Task: estimate the r2SCAN+rVV10 result for ordered Ga0.5Al0.5N [Pna2_1] (temperature: 300).
Answer: lattice thermal conductivity in its best direction at 300 K by the Boltzmann equation in r2SCAN 114.98 W/(m K), mean lattice thermal conductivity with one isotope of each element at 300 K by the Boltzmann equation in r2SCAN 118.03 W/(m K), share of the heat-carrying phonons' scattering that is by four-phonon collisions at 300 K by the Boltzmann equation in r2SCAN 2.0 %, free path beyond which half of the heat is carried at 300 K by the Boltzmann equation in r2SCAN 890.4 nm, lattice thermal conductivity along a at 300 K by the Boltzmann equation in r2SCAN 110.28 W/(m K) and lattice thermal conductivity along b at 300 K by the Boltzmann equation in r2SCAN 114.54 W/(m K)

Q: What does r2SCAN give for Ag2InAlSe4 [I-4] (temperature: 300)?
A: The lattice thermal conductivity along c at 300 K by the Boltzmann equation in r2SCAN is 0.59 W/(m K).